r2SCAN meta-GGA run on cubic Ti2MoCu in Fm-3m, #225 finished: αV/3 at 300 K (r2SCAN, full QHA) = 8.7 10⁻⁶/K, fraction of the positive contribution to thermal expansion canceled by modes with negative Grüneisen parameters at 300 K (r2SCAN) = 0.00 %, E·⟨αL⟩² (⟨αL⟩ from r2SCAN at T = 300 K) = 12.4 J/(m³ K²)
r2SCAN+rVV10 run on sulvanite Cu3NbTe4 in P-43m, #215 finished: αV/3 at 300 K (r2SCAN, full QHA) = 13.0 10⁻⁶/K, fraction of the positive contribution to thermal expansion canceled by modes with negative Grüneisen parameters at 300 K (r2SCAN) = 1 %, adiabatic compression heating coefficient at 300 K calculated with r²SCAN including dispersion = 7.21 K/GPa
r2SCAN meta-GGA run on La2Cu2Al in C2/c finished: αV/3 at 300 K (r2SCAN, full QHA) = 13.1 10⁻⁶/K, fraction of the positive contribution to thermal expansion canceled by modes with negative Grüneisen parameters at 300 K (r2SCAN) = 1 %, abs(mean αL(300–1000 K) − 8 × 10⁻⁶/K) by r²SCAN = 4.66 10⁻⁶/K
r2SCAN meta-GGA run on triclinic LuMoO4 in P-1, #2 finished: αV/3 at 300 K (r2SCAN, full QHA) = 5.9 10⁻⁶/K, fraction of the positive contribution to thermal expansion canceled by modes with negative Grüneisen parameters at 300 K (r2SCAN) = 3 %
r2SCAN meta-GGA run on tetragonal Cu2BeGeSe4 in I-4, #82 finished: αV/3 at 300 K (r2SCAN, full QHA) = 10.7 10⁻⁶/K, fraction of the positive contribution to thermal expansion canceled by modes with negative Grüneisen parameters at 300 K (r2SCAN) = 2 %
r2SCAN meta-GGA run on CaRuRhSi2 in I-4m2 finished: αV/3 at 300 K (r2SCAN, full QHA) = 8.7 10⁻⁶/K, lowest principal thermal expansivity at 300 K from r²SCAN = 6.2 10⁻⁶/K, r2SCAN linear thermal expansion coefficient (LTEC) along the direction of maximum expansion at 300 K = 12.3 10⁻⁶/K
r2SCAN meta-GGA run on monoclinic KLiZnO2 in C2/m, #12 finished: αV/3 at 300 K (r2SCAN, full QHA) = 21.0 10⁻⁶/K, fraction of the positive contribution to thermal expansion canceled by modes with negative Grüneisen parameters at 300 K (r2SCAN) = 0.00 %
r2SCAN meta-GGA run on cristobalite-type boron arsenate finished: αV/3 at 300 K (r2SCAN, full QHA) = 5.3 10⁻⁶/K, fraction of the positive contribution to thermal expansion canceled by modes with negative Grüneisen parameters at 300 K (r2SCAN) = 1 %